RbLuTe2 [P63/mmc] was studied in CAM-B3LYP+SOC, where its mean atomic volume equals 37.0 A^3/atom. Within rev-vdW-DF2, Hf2TiS6 [C2/m, monoclinic] is found to have a mean atomic volume of 21.0 A^3/atom.